DFT results

[detailed balance with unit sticking on optB88-vdW//rev-vdW-DF2] Al(C2H5)2(dmap) adsorbed on Al-terminated NiAl(100), dmap: 1-dimethylamino-2-propoxide (remark: the same calculation in rev-vdW-DF2 missed its lab check on binding energies): log10 of the desorption rate constant in s⁻¹ (200 °C) = -5.7, log10 of the desorption rate constant in s⁻¹ (300 °C) = -1.3, log10 of the desorption rate constant in s⁻¹ (400 °C) = 1.7
[optB86b-vdW on r2SCAN geometries] TiSi in Pnma, vacancy-mediated migration of cobalt, Ti-site substitution plus Ti vacancy, b < c < a cell convention (remark: not checked against measurements): solute-vacancy binding energy (positive if they attract) = 0.41 eV
[ωB97M-V//r2SCAN+rVV10] F2 adsorbed on the clean GaN(10-10) surface, coverage 1.01 per nm², reacted: split into 2 × F (on Ga), 1 F-F bond opened (remark: not checked against measurements): reactive adsorption energy from the gas (negative if exothermic) = -5.57 eV
[r2SCAN ΔSCF on HSE06 geometries] polar-oriented GaN with SiO2 overlayers, O atom (bonded to 1 Si at 1.66 Å and 2 Ga at 1.93 to 2.02 Å; 2.9 Å from the defect's centre; 0.6 Å into the amorphous SiO2 from the interface at the Ga face (0001) of GaN) at an N vacancy with added F (charge +2; 1.4 Å into the GaN from the interface at the Ga face (0001) of GaN) in a stack (remark: atoms' shifts narrowly missed their lab check; one small model of the interface): core-level O 1s binding-energy shift (relative to the mean line inside the amorphous SiO2 without the defect) = 0.63 eV
[rev-vdW-DF2] β-Si3N4(0001) with 6.0 NH2 and 6.0 NH per nm², band of the antisymmetric N-H stretch of NH2 bonded to Si (one mode per cell) at the reacting site after the step N-HfCl(NH2)2* + NH3 → N-Hf(NH2)3* + HCl (earlier: HfCl4 binds at N-H and loses Cl as HCl, then NH3 replaces the grafted group's Cl with NH2, releasing HCl (twice)), 1.5 nm² cell (remark: the product may have lower forms): mean length of the stretching bonds = 1.023 Å
[HSE06] HfZrO4 in Pc, C on O's site next to Y on Hf's site, polar orthorhombic phase, Hf and Zr in alternate (001) planes, charge 0, spin 1/2, on the O site with 2 Hf and 2 Zr at a mean 2.19 Å, about C1 symmetry, nucleus: Zr with 7 O at 1.99 to 2.28 Å, 4.54 Å from the atom with the most spin (remark: this charge is never the stable one; the sign means little, as η is near 1): quadrupole coupling eQVzz/h of ⁹¹Zr = -30.4 MHz, field-gradient asymmetry η = 0.99
[r2SCAN+rVV10] adsorbed Mg cluster of size n = 3 on Ag(111), lowest-energy geometry found, no chemical reaction with the support (remark: this method missed its lab check): binding energy per atom against isolated adatoms (positive if bound) = 0.14 eV, energy to detach one atom as an isolated adatom = 0.34 eV, energy per atom relative to the bulk metal = 0.14 eV, binding energy per atom against free atoms (positive if bound) = 1.67 eV
[r²SCAN] amorphous In-Ga-Zn oxide (In:Ga:Zn = 2:3:1), Ga atom (bonded to 4 O; 2.56 Å from the defect) at an O vacancy holding two H (charge 0; as two H on metals; the missing O was bonded to 2 In and 2 Ga; nearest metals Ga at 2.2 Å, In at 2.3 Å, In at 2.4 Å, Ga at 2.5 Å and In at 3.4 Å) (remark: such values missed their lab check; a learned potential made the glass): quadrupole coupling C_Q of ⁷¹Ga = -34.6 MHz, field-gradient asymmetry η = 0.18